DFT results

- amorphous oxide of indium and niobium, metal atomic ratio 5:1: r2SCAN meta-GGA (remark: a learned potential made the glass; not checked against measurements) fraction of O with CN = 2 6 %, fraction of O with CN = 3 53 %, fraction of O with CN = 4 40 %, fraction of O with CN = 5 0 %
- amorphous InAlZnO with metal composition In:Al:Zn = 3:1:2 in atomic ratio: r2SCAN meta-GGA (remark: a learned potential made the glass; not checked against measurements) fraction of O with CN = 2 0 %, fraction of O with CN = 3 38 %, fraction of O with CN = 4 61 %, fraction of O with CN = 5 1 %